Calculated properties

According to HSE06 on r2SCAN geometries, an In atom (neighbours O at 2.08, 2.17, 2.19, 2.27 and 2.47 Å; nearest metal Ga at 2.97 Å; 1.94 Å from the defect) at an O vacancy with one H 2.3 Å away (charge 0; as H on metal; the missing O was bonded to 2 In and 1 Ga; the metals nearest to the vacant site are Ga at 1.6 Å, In at 1.9 Å, In at 3.3 Å, In at 3.4 Å and Ga at 3.6 Å) in amorphous multicomponent oxide with In, Ga and Zn cations in a mole ratio of 2:3:1 (remark: a learned potential made the glass; this form is never the stable one in HSE06) has a net s spin on the atom (in its PAW sphere) of 0.074 electrons, a net p spin on the atom (in its PAW sphere) of 0.060 electrons and a net d spin on the atom (in its PAW sphere) of 0.016 electrons.
At the LAK on r2SCAN geometries level, an H atom (neighbours Zn at 1.72 Å (which has 3 O), In at 1.91 Å (3 O); nearest O at 2.70 and 2.79 Å) at an O vacancy holding one H (charge 0; as H on metal; the missing O was bonded to 1 In, 1 Ga and 1 Zn; nearest metals In at 1.5 Å, Ga at 1.8 Å, Zn at 2.2 Å, Zn at 3.4 Å and Zn at 3.5 Å) in amorphous InGaZnO4 of low density (5.24 g/cm³) (remark: a learned potential made the glass; this form is never the stable one in HSE06) shows a net s spin on the atom (in its PAW sphere) of 0.085 electrons.
According to LAK on r2SCAN geometries, a Ga atom (neighbours O at 1.88, 1.91, 1.96, 2.01 and 2.04 Å; nearest metal Ga at 2.86 Å; 4.31 Å from the defect) at an O vacancy (charge +1; the missing O was bonded to 2 Ga and 1 Zn; nearest metals Ga at 1.8 Å, Zn at 1.9 Å, Ga at 2.2 Å, Ga at 2.7 Å and Zn at 3.3 Å) in amorphous Ga-Zn-O with Ga:Zn = 2:1 (remark: a learned potential made the glass; this form is never the stable one in HSE06) has a net s spin on the atom (in its PAW sphere) of 0.005 electrons, a net p spin on the atom (in its PAW sphere) of 0.004 electrons and a net d spin on the atom (in its PAW sphere) of 0.001 electrons.
At the HSE06 on r2SCAN geometries level, an O atom (neighbours Ga at 1.96 Å (which has 3 O), In at 2.15 Å (4 O), In at 2.23 Å (5 O), In at 2.35 Å (6 O); 2.56 Å from the defect) at an O vacancy with one H 2.4 Å away (charge 0; as H on metal; the missing O was bonded to 3 In and 1 Ga; the metals nearest to the vacant site are Ga at 1.6 Å, In at 2.3 Å, In at 2.5 Å, In at 3.6 Å and Ga at 3.8 Å) in amorphous multicomponent oxide with In, Ga and Zn cations in a mole ratio of 3:1:1 (remark: a learned potential made the glass; it may ionize in a larger cell; this form is never the stable one in HSE06) shows a net s spin on the atom (in its PAW sphere) of 0.014 electrons and a net p spin on the atom (in its PAW sphere) of 0.057 electrons.
According to LAK on r2SCAN geometries, an In atom (neighbours O at 2.08, 2.18, 2.21, 2.28 and 2.31 Å; H at 2.02 Å; nearest metal Zn at 2.96 Å; 2.02 Å from the defect) at an O vacancy with one H 2.0 Å away (charge 0; as H on metal; the missing O was bonded to 2 In and 2 Zn; the metals nearest to the vacant site are In at 2.1 Å, In at 2.2 Å, Zn at 2.2 Å, Zn at 2.4 Å and Zn at 3.4 Å) in amorphous In-Ga-Zn oxide (In:Ga:Zn = 2:1:1) (remark: a learned potential made the glass; it may ionize in a larger cell; this form is never the stable one in HSE06) has a net s spin on the atom (in its PAW sphere) of 0.008 electrons, a net p spin on the atom (in its PAW sphere) of 0.009 electrons and a net d spin on the atom (in its PAW sphere) of 0.002 electrons.
According to DFT (r2SCAN), an In atom (neighbours O at 2.08, 2.08, 2.14, 2.18 and 2.29 Å; nearest metal In at 3.11 Å; 3.27 Å from the defect) at an O vacancy with one H 3.2 Å away (charge 0; as H on metal; the missing O was bonded to 4 In; the metals nearest to the vacant site are In at 1.9 Å, In at 2.0 Å, In at 2.4 Å, In at 3.8 Å and In at 3.8 Å) in amorphous In-Ga-O with In:Ga = 3:1 (remark: a learned potential made the glass; it may ionize in a larger cell; this form is never the stable one in HSE06) has a net s spin on the atom (in its PAW sphere) of 0.006 electrons, a net p spin on the atom (in its PAW sphere) of 0.004 electrons and a net d spin on the atom (in its PAW sphere) of 0.001 electrons.
At the DFT (r2SCAN) level, a Ga atom (neighbours O at 1.85, 1.85, 1.86 and 1.87 Å; nearest metal Ga at 3.06 Å; 4.67 Å from the defect) at an O vacancy with one H 2.3 Å away (charge 0; as H on metal; the missing O was bonded to 3 Ga; the metals nearest to the vacant site are Ga at 1.8 Å, Ga at 2.0 Å, Ga at 2.2 Å, Ga at 3.1 Å and Zn at 3.4 Å) in amorphous Ga-Zn-O with Ga:Zn = 5:1 (remark: a learned potential made the glass; this form is never the stable one in HSE06) shows a net s spin on the atom (in its PAW sphere) of 0.003 electrons, a net p spin on the atom (in its PAW sphere) of 0.002 electrons and a net d spin on the atom (in its PAW sphere) of 0.001 electrons.
According to LAK on r2SCAN geometries, an H atom (neighbours Zn at 1.66 Å (which has 3 O), Zn at 1.67 Å (3 O); nearest O at 2.72 and 2.85 Å) at an O vacancy holding one H (charge 0; as H on metal; the missing O was bonded to 4 Zn; nearest metals Zn at 1.9 Å, Zn at 2.1 Å, Zn at 2.1 Å, Zn at 2.7 Å and Zn at 3.3 Å) in amorphous In-Zn-O with In:Zn = 1:3 (remark: a learned potential made the glass; the structure isn't a minimum in HSE06; it may ionize in a larger cell; this form is never the stable one in HSE06) has a net s spin on the atom (in its PAW sphere) of 0.002 electrons.